Simulation summary

WPI (P-6m2) | PBE+D3(BJ) | density of states within about 0.2 eV of the Fermi energy: 0.558 states/eV per atom
orthorhombic NiPtCoFe (Pmmm, No. 47), +2% (001) biaxial strain | PBEsol | density of states within about 0.2 eV of the Fermi energy: 0.803 states/eV per atom | average v_F: 3.419 10⁵ m/s | spin polarisation near the Fermi level: -56.48 % | largest atomic spin magnetic moment: 2.939 μ_B
Pt3Sn7 (Im-3m) | revTPSS (remark: doubtful: it includes the strain energy of another functional's geometry) | formation enthalpy: -0.4 eV per atom
tetragonal Y₂Si₃N₄O₃ (P4̄2₁m, No. 113) | PBE | formation enthalpy: -2.1 eV per atom